Crystal; Case; Theory; Remark; Result
pristine Mo(110); "surface Mo atom (bonded to 10 Mo, and to 2 C of the adsorbate; level with the adsorbate-free surface's top heavy atom) beside the adsorbed product of the step W(CO)6 → W(CO)5* + CO*, adsorbate coverage of 0.89 per nm²"; PBEsol ΔSCF on r2SCAN+rVV10 geometries; "its lab check passed, but had no case like this; the product may have lower forms"; "BE(Mo 3d5/2) relative to the Fermi edge with single-line experimental calibration 227.57 eV; Mo 3d5/2 relative binding energy (substrate line set to zero) -0.32 eV"
pristine W(110); "Mo atom (in ClMoO2; bonded to 2 O and Cl, and to 2 W of the surface) of reacted MoO2Cl2 (split into ClMoO2 (on W) and Cl (on W)), adsorbate coverage of 0.88 per nm²"; r2SCAN ΔSCF on r2SCAN+rVV10 geometries; "its lab check passed, but had no case like this; its calibration, in a metal, may not carry over; other products may be lower; less sure for a transition metal in a compound"; BE(Mo 3d5/2) relative to the Fermi edge with single-line experimental calibration 228.55 eV
α-cristobalite SiO2(101) with 4.9 single silanols per nm²; "Mo atom (in Cl3H3MoN2; bonded to N and 3 Cl, and to O of the surface) of the adsorbed product of the step O-MoCl4* + N2H4 → O-MoCl3(NHNH2)* + HCl (earlier: MoCl5 binds at O-H and loses Cl as HCl), coverage 0.61 per nm²"; r2SCAN ΔSCF on r2SCAN+rVV10 geometries; "its lab check passed, but had no case like this; its calibration, in a metal, may not carry over; the product may have lower forms; about the mean of a spin-split line; functionals disagree widely; less sure for a transition metal in a compound"; Mo 3d5/2 core-electron binding energy (CEBE) from the adsorbate-free substrate's vacuum level on a scale anchored to one measured line 237.03 eV